DFT results

| crystal | symmetry | case | method | remark | WF [eV] |
|---|---|---|---|---|---|
| indium selenide (In3Se4) | R-3m, No. 166 | sheet, 1 layer | r²SCAN+D3(BJ) | doubtful | 5.09 |
| La2Pt6Zn | P-3m1 | (0001) surface, 6.1 Å film | DFT (PBEsol) | doubtful | 4.77 |
| Pd-Au-Bi compound Pd2Au2Bi | P4/mbm, No. 127 | (100) slab, 14.5 Å film | DFT (LDA) | - | 5.15 |
| strontium manganese iridium phosphide (SrMnIrP2) | I-4m2, No. 119 | (100) slab, 5.9 Å film | DFT (r2SCAN) | doubtful | 3.67 |